At the PBEsol level, the (110) surface of MgY3Ir2 in P4/mmm (9.8 Å film) shows a surface energy σ of 1.19 J/m². According to HSE06, the (100) surface of ordered Cd0.4Zn0.6S0.8Se0.2 in Imm2 (3.9 Å film) has an average nearest-neighbour interatomic distance of 2.314 angstrom, a slab thickness between the outermost nuclei of 3.406 angstrom and a min. internuclear distance of 2.252 angstrom.